r2SCAN-L gives TaNi7 [Fm-3m] (+3% uniaxial strain along [110], other dimensions held) (remark: doubtful) a magnetic moment of 0.25 μB per atom.

hybrid DFT (HSE06) gives MnV5B8 [C2] (-1.5% biaxial strain in the (100) plane) a magnetic moment of 0.21 μB per atom.

r2SCAN+SOC gives CrFe3 [P63/mmc] (remark: doubtful) a magnetic moment of 0.96 μB per atom.

DFT (PBEsol) gives Pb4Fe3O8Br [P4/mmm] (at 3 GPa) a magnetic moment of 0.70 μB per atom.

DFT (r2SCAN) gives Pd4Co5 [I4/mmm] (spins ferromagnetic) a magnetic moment of 1.22 μB per atom.

BEEF-vdW predicts that Co2IrNi3Ga2 [P-4m2] has a magnetic moment of 0.54 μB per atom.

hybrid DFT (HSE06) predicts that CoPt2Cu3 [Pmmm] (+1.5% biaxial strain in the (001) plane, other dimensions held) has a magnetic moment of 0.45 μB per atom.

DFT (PBEsol) gives Ti3VRu2Si4 [Amm2] (+3% uniaxial strain along [010], other dimensions held) a magnetic moment of 0.00 μB per atom.

rSCAN gives ReFeGe [P63/mmc] a magnetic moment of 0.99 μB per atom.

DFT (PBEsol) predicts that VNiCoGa [F-43m] (on the lattice of VIrCoGa) has a magnetic moment of 0.32 μB per atom.

DFT (PBEsol) predicts that SrMoFeP2 [I-4m2] (spins parallel) has a magnetic moment of 0.40 μB per atom.

DFT (LDA) gives Fe12Co3Ni [Pm-3m] a magnetic moment of 2.26 μB per atom.

DFT (PBEsol) gives Rb3FeH6 [Fm-3m] a magnetic moment of 0.10 μB per atom.

rev-vdW-DF2 gives VPtS3Se [P3m1] (spins alternating (10-10) planes) a magnetic moment of 0.00 μB per atom.

r2SCAN+rVV10 predicts that Ag2MoBr6 [R-3] (+1% uniaxial strain along [11-20]) has a magnetic moment of 0.22 μB per atom.

vdW-DF predicts that Nb2VSe4Te2 [P3m1] has a magnetic moment of 0.10 μB per atom.

revTPSS gives Cu2CoSnSe4 [I-42m] a magnetic moment of 0.36 μB per atom.